r2SCAN meta-GGA run on HfO2 (space group Pca21), Ti migration by the interstitial mechanism, path: the lowest for long-range travel along one line, charge +2 (remark: depends on the cell's size; a change of spin could lower the barrier; not checked against measurements) finished: migration barrier = 2.82 eV, migration volume (positive if pressure raises the barrier) = -1.8 Å³
r2SCAN meta-GGA run on ruthenium metal (space group P6_3/mmc, hexagonal), vacancy-mediated W diffusion, substituting for Ru, as a complex with a vacant Ru site (remark: not checked against measurements) finished: migration barrier (in all three dimensions) = 2.34 eV, top of the highest hop in which the guest moves (above the lowest guest-vacancy pair) = 1.81 eV, solute-vacancy binding energy (positive if they attract) = 0.01 eV
HSE06 hybrid DFT run on α-Al2O3 (space group R-3c), Ag migration by the interstitial mechanism, path: the lowest for long-range travel within one plane, charge +1 (remark: not checked against measurements) finished: migration barrier = 1.56 eV
r2SCAN meta-GGA run on WN (space group Pm-3m), Zn migration by the interstitial mechanism (remark: not checked against measurements) finished: migration barrier (in all three dimensions) = 5.31 eV, solution energy at the highest saddle (against bulk Zn) = 6.86 eV
r2SCAN meta-GGA run on W (space group Pm-3n), Cu migration by the interstitial mechanism (remark: not checked against measurements; activation energies built on it missed their lab check) finished: migration barrier (in all three dimensions) = 0.54 eV
HSE06 hybrid DFT run on 3C-silicon carbide, V_C-mediated O_C diffusion, path: the lowest for long-range travel, charge +2 (remark: not checked against measurements) finished: migration barrier = 5.08 eV
RPBE run on the Al vacancy on Al/Ru-terminated CsCl-type RuAl(211), ideal cut (remark: the same calculation in r2SCAN missed its lab check on pure metals' adatoms; its lowest form is Ru vacancy plus Ru on Al's site; a lower path may exist; uses lower magnetic states in which it wasn't relaxed; this ideal face wouldn't be stable in equilibrium) finished: migration barrier (across [01-1]) = 2.80 eV, activation energy of diffusion, formation plus migration (across [01-1], stoichiometric crystal at 300 °C) = 3.14 eV, migration barrier counted from the lowest metastable state on its path (across [01-1]) = 2.74 eV, saddle-point energy relative to the unreconstructed defect (across [01-1]) = 1.94 eV
r2SCAN meta-GGA run on calcium vacancy on the calcium-terminated (010) face of CaSi in the CrB structure, most stable bulk-truncated termination (remark: this method missed its lab check on pure metals' adatoms; uses lower magnetic states in which it wasn't relaxed) finished: migration barrier (along [001]) = 1.36 eV, activation energy of diffusion, formation plus migration (along [001], stoichiometric crystal at 300 °C) = 2.22 eV, migration barrier (across [001]) = 1.63 eV, activation energy of diffusion, formation plus migration (across [001], stoichiometric crystal at 300 °C) = 2.50 eV
r2SCAN meta-GGA run on diffusion of the Co self-interstitial along the Σ11 (113)[1-10] symmetric tilt grain boundary in fluorite CoSi2 (remark: not checked against measurements; a path might leave an antisite behind; may depend on the cell's width) finished: migration barrier (along [33-2]) = 2.96 eV, migration barrier in the easiest direction minus the bulk's = -0.54 eV, migration barrier in the easiest direction minus the bulk's, plus the segregation energy = -0.32 eV
PBEsol on r²SCAN geometries run on scandium trialuminide (space group Pm-3m, cubic), vacancy-mediated Au diffusion, substituting for Al, as a complex with a vacant Al site (remark: not checked against measurements; activation energies built on it missed their lab check) finished: migration barrier (in all three dimensions) = 1.18 eV, top of the highest hop in which the guest moves (above the lowest guest-vacancy pair) = 1.18 eV
r2SCAN meta-GGA run on tantalum monocarbide (space group Fm-3m, cubic), Mo_i migration (remark: not checked against measurements) finished: migration barrier (in all three dimensions) = 0.53 eV, solution energy at the highest saddle (against bulk Mo) = 11.33 eV
DFT (PBEsol) run on single Si vacancy at the Si-terminated (110) surface of C49 TiSi2, surface atoms displaced to the lowest-energy structure found in the as-cut cell (remark: the same calculation in r2SCAN missed its lab check on pure metals' adatoms; its lowest form is 2 × Si vacancy plus Si adatom; uses lower magnetic states in which it wasn't relaxed; another, rearranged cut of this plane is lower; this form of the face wouldn't be stable in equilibrium) finished: migration barrier (along [001]) = 0.84 eV, saddle-point energy relative to the unreconstructed defect (along [001]) = 0.33 eV
DFT (PBEsol) run on vacancy on the bcc Mo(321) surface, bulk-terminated surface (remark: the same calculation in r2SCAN missed its lab check on pure metals' adatoms) finished: migration barrier (along [-111]) = 1.06 eV, activation energy of diffusion, formation plus migration (along [-111]) = 1.63 eV
RPBE on r²SCAN geometries run on zirconium (space group P6_3/mmc, hexagonal), vacancy-mediated Al diffusion, substituting for Zr, as a complex with a vacant Zr site (remark: not checked against measurements) finished: migration barrier (within the (001) plane) = 1.01 eV, upper bound on the migration barrier (in all three dimensions) = 1.10 eV, top of the highest hop in which the guest moves (above the lowest guest-vacancy pair) = 1.01 eV, solute-vacancy binding energy (positive if they attract) = -0.01 eV
RPBE run on diffusion of the Si vacancy along the coincidence interface of tetragonal MoSi2(110) with Ti-terminated TiN(111), 4:9 lattice match, 0.1° rotation, strains of 0.9% and 0.6% in TiN (remark: the same calculation in r2SCAN missed its lab check; an idealized interface) finished: migration barrier (along [-111]) = 1.57 eV, migration barrier (in the plane, perpendicular to [-111]) = 1.57 eV, migration barrier in the easiest direction minus the bulk's = 1.04 eV, migration barrier in the easiest direction minus the bulk's, plus the segregation energy = -0.28 eV
r2SCAN meta-GGA run on PtAl2 (space group Fm-3m), Pt vacancy (remark: this method missed its lab check on diffusion in compounds; a lower path may exist) finished: migration barrier = 2.85 eV, activation energy of diffusion, formation plus migration (stoichiometric crystal at 300 °C) = 4.65 eV
r2SCAN meta-GGA run on HfB2 (space group P6/mmm), Cu migration by the vacancy mechanism, on Hf's site, paired with a vacancy of Hf (remark: not checked against measurements; an upper bound; activation energies built on it missed their lab check) finished: migration barrier (within the (001) plane) = 4.51 eV, upper bound on the migration barrier (in all three dimensions) = 8.70 eV, top of the highest hop in which the guest moves (above the lowest guest-vacancy pair) = 0.13 eV
DFT (PBEsol) run on aluminum nitride, V_N-mediated C_N diffusion, path: the lowest for long-range travel within one plane, charge 0 (remark: not checked against measurements) finished: migration barrier = 4.53 eV
RPBE run on diffusion of the Co self-interstitial in bulk CoAl (remark: the same calculation in r2SCAN missed its lab check; not relaxed in its magnetic state) finished: migration barrier = 0.43 eV
RPBE run on the Ta vacancy on Si-terminated CuAl2-type Ta2Si(211), top atoms shifted to the lowest form found in the cut's own cell (remark: the same calculation in r2SCAN missed its lab check on pure metals' adatoms; a lower path may exist; a lower form of the defect may exist; uses lower magnetic states in which it wasn't relaxed; this form of the face wouldn't be stable in equilibrium) finished: migration barrier (along [-111]) = 4.07 eV, activation energy of diffusion, formation plus migration (along [-111], stoichiometric crystal at 300 °C) = 5.32 eV
PBEsol on r²SCAN geometries run on copper dialuminide (space group I4/mcm, tetragonal), vacancy-mediated Au diffusion, substituting for Al, as a complex with a vacant Al site (remark: not checked against measurements; an upper bound; activation energies built on it missed their lab check) finished: migration barrier (along [001]) = 0.54 eV, upper bound on the migration barrier (within the (110) plane) = 0.68 eV, upper bound on the migration barrier (in all three dimensions) = 0.87 eV, top of the highest hop in which the guest moves (above the lowest guest-vacancy pair) = 0.54 eV
optB86b-vdW on r²SCAN geometries run on zirconium mononitride (space group Fm-3m, cubic), Sn_i migration (remark: not checked against measurements) finished: migration barrier (in all three dimensions) = 2.94 eV, solution energy at the highest saddle (against bulk Sn) = 15.11 eV, energy of the true interstitial above the lowest form, where it takes a host atom's site = 2.57 eV, migration barrier as a true interstitial, never resting on a host atom's site = 0.39 eV
DFT (PBEsol) run on hexagonal lanthana, V_La-mediated Ga_La diffusion, path: the lowest for long-range travel within one plane, charge -3 (remark: not checked against measurements) finished: migration barrier = 1.56 eV
DFT (PBEsol) run on Zr3Al (space group Pm-3m, cubic), Al vacancy (remark: the same calculation in r2SCAN missed its lab check on diffusion in compounds) finished: migration barrier = 2.23 eV, activation energy of diffusion, formation plus migration (stoichiometric crystal at 300 °C) = 4.49 eV
RPBE run on θ-tantalum mononitride (space group P-6m2, hexagonal), B_i migration, path: the lowest for long-range travel within one plane (remark: not checked against measurements) finished: migration barrier = 0.54 eV
r2SCAN meta-GGA run on ZrAl (space group Cmcm, orthorhombic), Al vacancy (remark: this method missed its lab check on diffusion in compounds; uses lower magnetic states in which it wasn't relaxed) finished: migration barrier (along a) = 2.20 eV, activation energy of diffusion, formation plus migration (along a, stoichiometric crystal at 300 °C) = 4.36 eV, migration barrier (along c) = 1.12 eV, activation energy of diffusion, formation plus migration (along c, stoichiometric crystal at 300 °C) = 3.29 eV
RPBE run on Si adatom on Rh-terminated Pnma Rh2Si(100), most stable bulk-truncated termination (remark: the same calculation in r2SCAN missed its lab check on pure metals' adatoms) finished: migration barrier (along [010]) = 1.03 eV, activation energy of diffusion, formation plus migration (along [010], stoichiometric crystal at 300 °C) = 2.42 eV, migration barrier (across [010]) = 1.14 eV, activation energy of diffusion, formation plus migration (across [010], stoichiometric crystal at 300 °C) = 2.53 eV
RPBE on r²SCAN geometries run on titanium trialuminide (space group I4/mmm, tetragonal), vacancy-mediated Si diffusion, substituting for Al, as a complex with a vacant Al site (remark: not checked against measurements; an upper bound; activation energies built on it missed their lab check) finished: migration barrier (within the (001) plane) = 0.94 eV, upper bound on the migration barrier (in all three dimensions) = 1.12 eV, top of the highest hop in which the guest moves (above the lowest guest-vacancy pair) = 0.91 eV
DFT (PBEsol) run on IGZO (space group P2/m, monoclinic), B_i migration, with its cations ordered, path: the lowest for long-range travel along one line, charge +3 (remark: not checked against measurements) finished: migration barrier = 1.22 eV
PBEsol on r²SCAN geometries run on titanium mononitride (space group Fm-3m, cubic), vacancy-mediated Cu diffusion, substituting for Ti, as a complex with a vacant Ti site (remark: not checked against measurements; activation energies built on it missed their lab check) finished: migration barrier (in all three dimensions) = 3.01 eV, top of the highest hop in which the guest moves (above the lowest guest-vacancy pair) = 0.30 eV
PBEsol on r²SCAN geometries run on tantalum disilicide (space group P6_222, hexagonal), vacancy-mediated W diffusion, substituting for Ta, as a complex with a vacant Ta site (remark: not checked against measurements; a lower path may be missing; activation energies built on it missed their lab check) finished: migration barrier (in all three dimensions) = 5.80 eV, top of the highest hop in which the guest moves (above the lowest guest-vacancy pair) = 5.75 eV
r2SCAN meta-GGA run on Ti5Si3 (space group P63/mcm), interstitial Ti (remark: this method missed its lab check on diffusion in compounds; its lowest form is Ti on Si's site plus Si interstitial; uses lower magnetic states in which it wasn't relaxed) finished: migration barrier (along c) = 0.57 eV, activation energy of diffusion, formation plus migration (along c, stoichiometric crystal at 300 °C) = 3.32 eV, migration barrier counted from the lowest metastable state on its path (along c) = 0.37 eV